DFT results

r2SCAN+rVV10 predicts that MnKCl₃ in Pm-3m (-3% biaxial strain in the (111) plane, other dimensions held) (remark: doubtful) has an electron effective mass m* of 4.83 m_0.
r2SCAN+rVV10 predicts that AlNi₂Hf₂As in I-42d (+2% uniaxial strain along [001], other dimensions held) (remark: doubtful) has an electron effective mass m* of 0.53 m_0.
DFT-HSE06 predicts that Mg₄SSe₃ in Pmm2 has an electron effective mass m* of 0.22 m_0.
TASK gives CdCuNaS₂ in P3m1 an electron effective mass m* of 0.26 m_0.
DFT (LDA) predicts that C₆HF₂N₃O₆ in C2 (remark: doubtful) has an electron effective mass m* of 7.15 m_0.
DFT (LDA) predicts that Sn₂MgO₃ in C2/m (-1% biaxial strain in the (001) plane) (remark: doubtful) has an electron effective mass m* of 0.66 m_0.
r2SCAN+rVV10 predicts that urea (CH₄N₂O) in P-42₁m (at 6 GPa) has an electron effective mass m* of 0.72 m_0.
DFT-HSE06 predicts that Cd₅HgS₂Te₄ in P3m1 has an electron effective mass m* of 0.11 m_0.
r2SCAN+rVV10 predicts that ZnPbSe₂ in I-42d (remark: doubtful) has an electron effective mass m* of 0.41 m_0.
DFT-PBEsol gives Nb₂LiKS₆ in R3 (+1% biaxial strain in the (10-10) plane) (remark: doubtful) an electron effective mass m* of 1.10 m_0.
HSE06+D3(BJ) gives C₁₈H₈N₄O₂ in C2/m (+2% uniaxial strain along [100]) (remark: doubtful) an electron effective mass m* of 1.37 m_0.
TPSS gives SnO₂ in Pbca an electron effective mass m* of 0.18 m_0. In experiments on SnO2 (P42/mnm), the electron mass is 0.3 m_e (density-of-states).